With transition-state theory on rev-vdW-DF2//r²SCAN+rVV10, we obtain for the reaction C2H5S2* → C2H4S + S* + H* at a full inhibitor layer of 1,2-ethanedithiol (bound by ethanedithiol → C2H5S2* + ½ H2; 3.4 per nm²) on bare TiN(100) surface (in-plane cell area 1.78 nm²) (remark: r2SCAN+rVV10 missed its lab check on layers' densities and losses; faster ways of decomposing weren't searched; with estimated vibrations) a base-10 logarithm of the per-site net rate in s⁻¹ at 150 °C, assuming no competing reactions of -12.0, a base-10 logarithm of the per-site net rate in s⁻¹ at 250 °C, assuming no competing reactions of -6.8, a base-10 logarithm of the per-site net rate in s⁻¹ at 350 °C, assuming no competing reactions of -3.3 and a base-10 logarithm of the per-site net rate in s⁻¹ at 450 °C, assuming no competing reactions of -0.8.
With transition-state theory on r²SCAN+rVV10, we obtain for the reaction [C6H6N]* + GaCl3 → Cl* + [C6H6N]GaCl2 at a full inhibitor layer of aniline (bound by aniline + OH* → C6H6N* + H2O; 4.2 per nm²), less one molecule per cell, on amorphous HfO2 film surface with an areal OH density of 6.7/nm² (1.19 nm² supercell, gas pressure 10 Pa) (remark: not checked against measurements; from a constrained structure, not a true saddle; in the adsorbed product the ligand only bridges to the surface; one patch of a glass that a learned potential made; with estimated vibrations) a base-10 logarithm of the per-site net rate in s⁻¹ at 150 °C, assuming no competing reactions of 4.2, a base-10 logarithm of the per-site net rate in s⁻¹ at 250 °C, assuming no competing reactions of 4.1 and a base-10 logarithm of the per-site net rate in s⁻¹ at 350 °C, assuming no competing reactions of 3.7.
With transition-state theory on optB88-vdW//r²SCAN+rVV10, we obtain for the reaction Ru(EtCp)(dmpd) → Ru(dmpd)* + EtCp* (Ru(EtCp)(dmpd) = (2,4-dimethylpentadienyl)(ethylcyclopentadienyl)ruthenium) at a full inhibitor layer of 3-hexyne (bound by hexyne → C6H9* + ½ H2; 2.7 per nm²) on clean Cu(111) (1.48 nm² supercell, gas pressure 10 Pa) (remark: not checked against measurements; a surface atom is drawn up, over an unknown barrier; from a constrained structure, not a true saddle; the final products' energy is unknown; with estimated vibrations) a base-10 logarithm of the per-site net rate in s⁻¹ at 150 °C, assuming no competing reactions of -28.8, a base-10 logarithm of the per-site net rate in s⁻¹ at 250 °C, assuming no competing reactions of -23.6 and a base-10 logarithm of the per-site net rate in s⁻¹ at 350 °C, assuming no competing reactions of -20.0.
With transition-state theory on rev-vdW-DF2//r²SCAN+rVV10, we obtain for the reaction O-H* + HfCl4 → O-HfCl3* + HCl at a full inhibitor layer of (dimethylamino)trimethylsilane (bound by SiMe3(NMe2) + H* → SiC3H9* + C2H7N; 2.5 per nm²), less one molecule per cell, on hydroxylated α-cristobalite SiO2(101) (4.9 single silanols/nm²) (1.63 nm² supercell, gas pressure 10 Pa) (remark: not checked against measurements; from a constrained structure, not a true saddle; with estimated vibrations) a base-10 logarithm of the per-site net rate in s⁻¹ at 150 °C, assuming no competing reactions of 2.8, a base-10 logarithm of the per-site net rate in s⁻¹ at 250 °C, assuming no competing reactions of 2.1 and a base-10 logarithm of the per-site net rate in s⁻¹ at 350 °C, assuming no competing reactions of 1.6.